Calculated properties

LAK gives Sr2N (#166) a formation energy of -0.6 eV per atom. DFT-PBE predicts that Fe3AsO7 (#160) (AFM stacking of FM (0001) layers) has a volume of 12 Å³ per atom. DFT-r2SCAN gives a nanosheet of PtS2 an ionization energy of 6.6 eV. DFT-PBE gives Hf3ZrO8 (#38) (biaxial ε_∥ = -0.75%, (001) plane) a lattice constant a of 3.571 Å, a lattice constant b of 7.139 Å, a lattice constant c of 10.52 Å, a density of 9.348 g/cm³, a mean distance to the nearest neighbour of 2.059 Å and a shortest distance from Hf to its first shell of neighbours of 2.054 Å.